Simulation summary

formula & symmetry & case & method & remark & result \\
\hline
Au5Ag5Al2 & C2/m & - & HSEsol & - & density of states within about 0.4 eV of the Fermi level 0.242 states/eV per atom \\
Co2 In1 Sc1 & #123 & neutral Sc-site vacancy, 32 atoms per supercell & HISS & - & density of states within about 0.4 eV of the Fermi level 0.282 states/eV per atom \\
Ga7 La1 Zn5 & #5 & neutral O interstitial, 26 atoms per supercell & vdW-DF2 & - & density of states within about 0.4 eV of the Fermi level 0.366 states/eV per atom \\
rock-salt TaC & #225 & Ge at the C position, site fraction 1/27 & PBEsol & - & density of states within about 0.4 eV of the Fermi level 0.314 states/eV per atom \\
orthorhombic LaYbO$_3$ & #62 & neutral Li interstitial, 40 atoms per supercell & r²SCAN & - & density of states within about 0.4 eV of the Fermi level 0.487 states/eV per atom \\
Sc3Ti2TaN6 & C2/m & - & HSE06 & - & density of states within about 0.4 eV of the Fermi level 0.258 states/eV per atom \\
In1 V2 & #139 & - & HISS & - & density of states within about 0.4 eV of the Fermi level 0.422 states/eV per atom; shear modulus (Hill average) 101.3 GPa; Young's modulus (Hill average) 250.3 GPa; elastic constant C11 276.3 GPa; elastic constant C12 135.1 GPa; elastic constant C13 97.39 GPa \\
N8 Sc3 Ti5 & #166 & - & PBEsol & - & density of states within about 0.4 eV of the Fermi level 0.337 states/eV per atom; shear modulus (Hill average) 193.8 GPa; Young's modulus (Hill average) 467.9 GPa; elastic constant C11 516.8 GPa; elastic constant C12 133.2 GPa; elastic constant C13 147.9 GPa \\
Ga2 In1 & #227 & Hg at the In position, site fraction 1/8 & PBEsol & doubtful & density of states within about 0.4 eV of the Fermi level 0.441 states/eV per atom \\
Al1 Mg1 Pt6 & #123 & - & rev-vdW-DF2 & - & density of states within about 0.4 eV of the Fermi level 0.671 states/eV per atom \\
Ag2Sn2SiGeSe8 & C2 & - & PBEsol & - & density of states within about 0.4 eV of the Fermi level 0.356 states/eV per atom \\
Al7 Ca3 Mg2 & #12 & Hg at the Al position (6-fold site), site fraction 1/21 & OFR2 & - & density of states within about 0.4 eV of the Fermi level 0.416 states/eV per atom \\
B2 CoAl & #221 & Hf at the Al position, site fraction 1/16 & r²SCAN & - & density of states within about 0.4 eV of the Fermi level 0.512 states/eV per atom \\
Mg1 Pt1 Rh2 & #123 & Pb at the Mg position, site fraction 1/8 & PBEsol & - & density of states within about 0.4 eV of the Fermi level 0.916 states/eV per atom \\
SrCaAuAl & Amm2 & neutral Ca interstitial, 24-atom cell & HSE06 & - & density of states within about 0.4 eV of the Fermi level 0.469 states/eV per atom \\
Hf1 Ni3 Pt4 & #12 & - & PBEsol & doubtful: it relaxed to a cell whose proportions differ from the given one's by over 8% & density of states within about 0.4 eV of the Fermi level 1.136 states/eV per atom; spin polarisation near the Fermi level -24.58 %; largest spin moment on one atom 0.447 μB \\
Cu2 Mo1 Ti3 & #123 & - & LDA & - & density of states within about 0.4 eV of the Fermi level 1.098 states/eV per atom \\
Al6 Cu1 Rh5 & #71 & - & PBEsol & - & density of states within about 0.4 eV of the Fermi level 0.349 states/eV per atom; shear modulus (Hill average) 79.06 GPa; Young's modulus (Hill average) 209.1 GPa; Poisson's ratio (Hill average) 0.323; longitudinal speed of sound in a polycrystal 6.223 km/s; transverse speed of sound in a polycrystal 3.184 km/s \\
Ta3MoC2 & P3m1 & - & PBEsol & - & density of states within about 0.4 eV of the Fermi level 0.333 states/eV per atom \\
Nb1 Pd3 & #59 & - & PBEsol & - & density of states within about 0.4 eV of the Fermi level 0.584 states/eV per atom \\
Y5Ir3 & Cc & Ca substituting for Y (5-fold site), 1 in 20 & rev-vdW-DF2 & - & density of states within about 0.4 eV of the Fermi level 0.670 states/eV per atom \\
BaSrCa2Cu & P2/m & - & HSEsol & - & density of states within about 0.4 eV of the Fermi level 0.830 states/eV per atom \\
Mo1 Se8 V3 & #6 & neutral vanadium-site vacancy (site 1 of 3), 24 atoms per supercell & LDA & - & density of states within about 0.4 eV of the Fermi level 0.583 states/eV per atom; net spin moment of the cell 0.004 μB; largest spin moment on one atom 0.001 μB \\
Hf5Cu3 & P4/mmm & neutral Cu-on-Hf antisite (8-fold site), 32-atom cell & BLYP & - & density of states within about 0.4 eV of the Fermi level 0.737 states/eV per atom \\